DFT results

We ran r²SCAN on the (101) surface of CuSn4 (space group P4/nbm) (8.6 Å film) (remark: doubtful) and found that its density of electronic states g(E) within roughly 0.2 eV on either side of the Fermi level is 0.350 states/eV per atom.